Calculated properties

RPBE+D3 gives willemite-II Si3N4 (remark: doubtful: it includes the strain energy of another functional's geometry) a total energy with respect to the P63/m structure of 75.17 meV atom⁻¹.